formula & system & functional & remark & energy change on desorption [eV] \\
\hline
otherwise clean GaAs(111)A-2×2 & reaction C2H5* → C2H5(g) (desorption of a radical) at a surface Ga atom, a neighbouring As bears nothing, 1.66 nm² cell & RPBE//r2SCAN+rVV10 & not checked against measurements & 1.06 \\
otherwise uncovered (110) surface of GaP & reaction Al(CH3)2* → AlCH3* + CH3(g) (desorption of a radical) at a surface P atom, 1.25 nm² supercell & RPBE//r2SCAN+rVV10 & not checked against measurements & 1.95 \\